According to r2SCAN meta-GGA, Fe3Ge2Mn2N2V (Fmm2) (remark: doubtful: it includes the strain energy of another functional's geometry) has a mixing energy relative to Fe2MnGeN and V2MnGeN in the I4/mcm structure of -47.35 meV/atom.